DFT results

## melt-quenched amorphous InGaZnO₄ (quench rate 270 K/ps), O atom (bonded to 1 In, 2 Ga and 1 Zn; 2.61 Å from the defect) at an O vacancy with one H 2.3 Å away (charge -1; as H on metal; the missing O was bonded to 2 In and 2 Zn; the metals nearest to the vacant site are Zn at 1.6 Å, In at 1.8 Å, Zn at 1.9 Å, In at 2.3 Å and Ga at 3.4 Å)
r2SCAN results
remark: not checked against measurements; a learned potential made the glass; it may ionize in a larger cell; metals trap two of the electrons, and in HSE06 such forms are almost never as stable as charge +1; without the cell's charged background, about 0.2 eV higher per unit of positive charge; with the core hole its sign may differ
initial-state O 1s binding-energy shift (relative to its element's mean in the defect-free film): 0.13 eV
initial-state O 1s binding-energy shift (relative to the same atom without the defect): 0.04 eV

## amorphous In-Ga-Zn oxide (In:Ga:Zn = 2:3:1), O atom (bonded to 2 In and 1 Ga; 3.47 Å from the defect) at interstitial H (charge +1; as a hydroxyl; nearest metals Ga at 2.6 Å, Zn at 2.6 Å, In at 2.7 Å, In at 2.7 Å and In at 2.7 Å)
r2SCAN results
remark: not checked against measurements; a learned potential made the glass; the structure isn't a minimum in HSE06; includes a lasting rearrangement of the glass; without the cell's charged background, about 0.2 eV higher per unit of positive charge; with the core hole its sign may differ
initial-state O 1s binding-energy shift (relative to its element's mean in the defect-free film): -0.37 eV
initial-state O 1s binding-energy shift (relative to the same atom without the defect): -0.36 eV

## a-GaZnO (Ga:Zn = 2:1), O atom (bonded to 2 Ga and 1 Zn; 2.45 Å from the defect) at an O vacancy with one H 2.0 Å away (charge -1; as H on metal; the missing O was bonded to 2 Ga and 2 Zn; the metals nearest to the vacant site are Ga at 1.5 Å, Zn at 1.6 Å, Ga at 2.0 Å, Zn at 2.7 Å and Zn at 2.8 Å)
r2SCAN results
remark: not checked against measurements; a learned potential made the glass; metals trap two of the electrons; without the cell's charged background, about 0.2 eV higher per unit of positive charge; with the core hole its sign may differ
initial-state O 1s binding-energy shift (relative to its element's mean in the defect-free film): -0.67 eV
initial-state O 1s binding-energy shift (relative to the same atom without the defect): -0.31 eV

## amorphous phase of In-Ga-Zn-O with 3:2:1 cation stoichiometry, O atom (bonded to 2 In, 1 Ga and 1 Zn; 3.70 Å from the defect) at interstitial H (charge +1; as a hydroxyl; nearest metals Ga at 2.4 Å, In at 2.6 Å, Ga at 2.7 Å, Ga at 2.7 Å and In at 3.2 Å)
r2SCAN results
remark: not checked against measurements; a learned potential made the glass; without the cell's charged background, about 0.2 eV higher per unit of positive charge; with the core hole its sign may differ
initial-state O 1s binding-energy shift (relative to its element's mean in the defect-free film): 0.34 eV
initial-state O 1s binding-energy shift (relative to the same atom without the defect): 0.33 eV

## amorphous phase of In-Ga-Zn-O with 1:2:1 cation stoichiometry, O atom (bonded to 1 In and 3 Ga; 2.96 Å from the defect) at interstitial H (charge -1; as H on metal; nearest metals In at 1.7 Å, Ga at 1.8 Å, Ga at 2.5 Å, Zn at 3.1 Å and Ga at 3.4 Å)
r2SCAN results
remark: not checked against measurements; a learned potential made the glass; usually not the lowest form at this charge; includes a lasting rearrangement of the glass; without the cell's charged background, about 0.2 eV higher per unit of positive charge; with the core hole its sign may differ
initial-state O 1s binding-energy shift (relative to its element's mean in the defect-free film): 0.47 eV
initial-state O 1s binding-energy shift (relative to the same atom without the defect): 0.32 eV

## a-InZnO (In:Zn = 5:1), O atom (bonded to 3 In and 1 Zn; 2.69 Å from the defect) at an O vacancy with one H 3.4 Å away (charge -1; as H on metal; the missing O was bonded to 3 In and 1 Zn; the metals nearest to the vacant site are In at 1.7 Å, In at 2.0 Å, In at 2.4 Å, In at 2.5 Å and Zn at 3.7 Å)
r2SCAN results
remark: not checked against measurements; a learned potential made the glass; the structure isn't a minimum in HSE06; it may ionize in a larger cell; metals trap two of the electrons, and in HSE06 such forms are almost never as stable as charge +1; without the cell's charged background, about 0.2 eV higher per unit of positive charge; with the core hole its sign may differ
initial-state O 1s binding-energy shift (relative to its element's mean in the defect-free film): 0.31 eV
initial-state O 1s binding-energy shift (relative to the same atom without the defect): 0.21 eV

## a-InGaO (In:Ga = 1:2), O atom (bonded to 1 In and 2 Ga; 3.90 Å from the defect) at interstitial H (charge +1; as a hydroxyl; nearest metals Ga at 2.2 Å, Ga at 2.4 Å, Ga at 2.7 Å, Ga at 2.7 Å and Ga at 2.8 Å)
r2SCAN results
remark: not checked against measurements; a learned potential made the glass; includes a lasting rearrangement of the glass; without the cell's charged background, about 0.2 eV higher per unit of positive charge; with the core hole its sign may differ
initial-state O 1s binding-energy shift (relative to its element's mean in the defect-free film): 0.17 eV
initial-state O 1s binding-energy shift (relative to the same atom without the defect): 0.12 eV

## amorphous In-Ga-Zn oxide (In:Ga:Zn = 1:3:6), O atom (bonded to 3 Zn; 3.21 Å from the defect) at an O vacancy (charge +2; the missing O was bonded to 4 Zn; nearest metals Zn at 2.4 Å, Zn at 2.8 Å, Zn at 3.0 Å, Zn at 3.1 Å and Ga at 3.6 Å)
r2SCAN results
remark: not checked against measurements; a learned potential made the glass; includes a lasting rearrangement of the glass; without the cell's charged background, about 0.2 eV higher per unit of positive charge; with the core hole its sign may differ
initial-state O 1s binding-energy shift (relative to its element's mean in the defect-free film): -0.26 eV
initial-state O 1s binding-energy shift (relative to the same atom without the defect): 0.22 eV

## amorphous In-Ga-Zn oxide (In:Ga:Zn = 1:1:4), O atom (bonded to 1 In and 3 Zn; 3.05 Å from the defect) at an O vacancy holding two H (charge +2; as one H on metal and a hydroxyl; the missing O was bonded to 1 In, 1 Ga and 2 Zn; nearest metals Ga at 1.9 Å, Zn at 2.0 Å, In at 2.6 Å, Ga at 3.3 Å and Zn at 3.5 Å)
r2SCAN results
remark: not checked against measurements; a learned potential made the glass; the structure isn't a minimum in HSE06; without the cell's charged background, about 0.2 eV higher per unit of positive charge; with the core hole its sign may differ
initial-state O 1s binding-energy shift (relative to its element's mean in the defect-free film): 0.50 eV
initial-state O 1s binding-energy shift (relative to the same atom without the defect): 0.93 eV

## a-GaZnO (Ga:Zn = 5:1), O atom (bonded to 3 Ga; 3.33 Å from the defect) at interstitial H (charge -1; as a hydroxyl; nearest metals Ga at 2.4 Å, Zn at 2.5 Å, Zn at 2.5 Å, Ga at 2.6 Å and Ga at 2.7 Å)
r2SCAN results
remark: not checked against measurements; a learned potential made the glass; metals trap two of the electrons; includes a lasting rearrangement of the glass; without the cell's charged background, about 0.2 eV higher per unit of positive charge; with the core hole its sign may differ
initial-state O 1s binding-energy shift (relative to its element's mean in the defect-free film): 0.82 eV
initial-state O 1s binding-energy shift (relative to the same atom without the defect): 0.61 eV

## a-InGaO (In:Ga = 1:5), O atom (bonded to 1 In and 2 Ga; 3.34 Å from the defect) at an O vacancy (charge +2; the missing O was bonded to 3 Ga; nearest metals Ga at 1.9 Å, Ga at 2.2 Å, Ga at 2.8 Å, Ga at 3.0 Å and Ga at 3.3 Å)
r2SCAN results
remark: not checked against measurements; a learned potential made the glass; includes a lasting rearrangement of the glass; without the cell's charged background, about 0.2 eV higher per unit of positive charge; with the core hole its sign may differ
initial-state O 1s binding-energy shift (relative to its element's mean in the defect-free film): -0.06 eV
initial-state O 1s binding-energy shift (relative to the same atom without the defect): -0.17 eV

## amorphous phase of In-Ga-Zn-O with 1:4:1 cation stoichiometry, O atom (bonded to 2 In and 1 Ga; to 2 In and 2 Ga without the defect; 2.75 Å from the defect) at an O vacancy holding two H (charge 0; as two H on metals; the missing O was bonded to 3 Ga; nearest metals Ga at 2.1 Å, Ga at 2.3 Å, Ga at 2.9 Å, Zn at 3.0 Å and Ga at 3.2 Å)
r2SCAN results
remark: not checked against measurements; a learned potential made the glass; includes a lasting rearrangement of the glass; with the core hole its sign may differ
initial-state O 1s binding-energy shift (relative to its element's mean in the defect-free film): -0.30 eV
initial-state O 1s binding-energy shift (relative to the same atom without the defect): -0.12 eV

## amorphous In-Ga-Zn oxide (In:Ga:Zn = 10:1:1), O atom (bonded to 3 In; 2.85 Å from the defect) at an O vacancy with one H 2.1 Å away (charge -1; as H on metal; the missing O was bonded to 3 In and 1 Zn; the metals nearest to the vacant site are In at 1.6 Å, In at 1.8 Å, Zn at 2.4 Å, In at 2.8 Å and In at 3.5 Å)
r2SCAN results
remark: not checked against measurements; a learned potential made the glass; it may ionize in a larger cell; metals trap two of the electrons, and in HSE06 such forms are almost never as stable as charge +1; without the cell's charged background, about 0.2 eV higher per unit of positive charge; with the core hole its sign may differ
initial-state O 1s binding-energy shift (relative to its element's mean in the defect-free film): -0.30 eV
initial-state O 1s binding-energy shift (relative to the same atom without the defect): 0.14 eV

## amorphous Ga-Zn oxide (Ga:Zn = 1:5), O atom (bonded to 1 Ga and 3 Zn; 3.87 Å from the defect) at an O vacancy holding one H (charge +1; as H on metal; the missing O was bonded to 4 Zn; nearest metals Zn at 1.9 Å, Zn at 2.0 Å, Zn at 2.0 Å, Zn at 2.4 Å and Zn at 3.1 Å)
r2SCAN results
remark: not checked against measurements; a learned potential made the glass; without the cell's charged background, about 0.2 eV higher per unit of positive charge; with the core hole its sign may differ
initial-state O 1s binding-energy shift (relative to its element's mean in the defect-free film): 0.02 eV
initial-state O 1s binding-energy shift (relative to the same atom without the defect): -0.15 eV

## amorphous phase of In-Ga-Zn-O with 5:1:6 cation stoichiometry, O atom (bonded to 2 In and 2 Zn; 3.46 Å from the defect) at an O vacancy with one H 3.3 Å away (charge -1; as H on metal; the missing O was bonded to 2 In and 2 Zn; the metals nearest to the vacant site are In at 1.6 Å, Zn at 1.8 Å, Zn at 2.0 Å, Zn at 2.3 Å and Zn at 3.6 Å)
r2SCAN results
remark: not checked against measurements; a learned potential made the glass; it may ionize in a larger cell; metals trap two of the electrons, and in HSE06 such forms are almost never as stable as charge +1; without the cell's charged background, about 0.2 eV higher per unit of positive charge; with the core hole its sign may differ
initial-state O 1s binding-energy shift (relative to its element's mean in the defect-free film): -0.23 eV
initial-state O 1s binding-energy shift (relative to the same atom without the defect): -0.25 eV

## amorphous phase of In-Ga-Zn-O with 2:1:2 cation stoichiometry, O atom (bonded to 3 In and 1 Ga; 2.96 Å from the defect) at an O vacancy (charge 0; the missing O was bonded to 2 In and 1 Ga; nearest metals In at 1.5 Å, In at 2.0 Å, Ga at 2.1 Å, Ga at 3.2 Å and Zn at 3.4 Å)
r2SCAN results
remark: not checked against measurements; a learned potential made the glass; with the core hole its sign may differ
initial-state O 1s binding-energy shift (relative to its element's mean in the defect-free film): -0.09 eV
initial-state O 1s binding-energy shift (relative to the same atom without the defect): -0.14 eV